Calculated properties

We ran r2SCAN+rVV10 on a film of TiSb₂(101) on RbLaS₂(101̄4) and found that its shortest distance across is 2.50 Å and its interface dipole is 1.78 eV.
When SrGeTeO₆(112̄2) on Ag₅SbS₄(110) is calculated with r2SCAN+rVV10 with HSE06 band edges, the valence offset (film less substrate) is -2.37 eV and the conduction offset (film less substrate) is 1.39 eV.
We ran r2SCAN+rVV10 on the Pb(110)/MoSi₂N₄ monolayer contact and found that its unrelaxed work of separation is 0.291 J/m², its spacing is 3.34 Å, its work function of the contact is 3.73 eV and its change of vacuum level on adding the sheet is -0.147 eV.
We ran r2SCAN+rVV10 with HSE06 band edges on Fm-3m Au(111) on R-3 TiNb3O6(10-11) (remark: this method failed a lab check: a barrier's change between two metals on one substrate) and found that its electron barrier is 0.971 eV and its hole barrier is 0.377 eV.
When Gd3Si5 on InGaP2(001) is calculated with r²SCAN, the interface energy is -0.331 J/m².
We ran r²SCAN on Bi₃Au in contact with a-Al₂O₃ (remark: a learned potential made the glass; this method failed a lab check: effective work function on HfO₂) and found that its effective work function is 4.44 eV.
When Ti₂NbO₆ (space group P4₂/mnm) is calculated with r²SCAN, the bulk modulus is 227 GPa.
We ran r2SCAN+rVV10 with HSE06 band edges on hexagonal CdSe(0001)A on MoSe₂(0001) and found that its valence offset (film less substrate) is -0.141 eV and its conduction offset (film less substrate) is -0.0848 eV.
When P-4m2 Si3Ge(110) [diamond structure (100)] on P42/mnm SnO2(100) is calculated with r2SCAN+rVV10 with HSE06 band edges, the valence offset (film less substrate) is 3.10 eV and the conduction offset (film less substrate) is 1.07 eV.
When a film of PdS(001) on BaSnO₃(100) is calculated with r2SCAN+rVV10, the work of separation is 1.23 J/m², the shortest distance across is 2.08 Å and the interface dipole is 0.626 eV.
We ran r2SCAN+rVV10 on a film of TaAs₂(100) on Sr₂GeSe₄(010) and found that its shortest distance across is 2.68 Å and its interface dipole is 1.34 eV.
When SrPt₂Al₂ (space group I4/mmm) is calculated with r²SCAN, the volume is 19.8 Å³ per atom.
We ran r2SCAN+rVV10 on Fd-3m ScNi2(100) on Pm-3m AuZn(100) and found that its work of separation is 3.56 J/m², its shortest distance across is 2.39 Å and its contact potential is -1.06 eV.
We ran r2SCAN+rVV10 on Bi₂Se₃/phosphorene bilayer (remark: unreliable, as it has next to no gap) and found that its binding energy is 16.5 meV/Å², its spacing is 3.38 Å and its interface dipole is 0.0241 eV.
When F-43m ZnS(110) on R-3m NaHoS2(0001), fit 4 is calculated with r2SCAN+rVV10, the work of separation is 0.244 J/m², the shortest distance across is 2.72 Å and the interface dipole is 0.495 eV.
When a film of Sr₂GeSe₄(010) on InGaAs₂(100) [zincblende (110)] is calculated with r2SCAN+rVV10, the work of separation is 0.595 J/m², the shortest distance across is 2.73 Å and the interface dipole is -1.16 eV.